| Formula | Space group | System | Theory | Change in total magnetization of the cell upon insertion of one N atom [Bohr magnetons] |
|---|---|---|---|---|
| Zr3Co intermetallic | Pnma | N in an interstitial position (N(i)) | DFT-r2SCAN | 0.00 |
| Y3Ni2Si3 (yttrium nickel silicide) | Cmcm | N in an interstitial position (N(i)) | DFT-r2SCAN | 0.00 |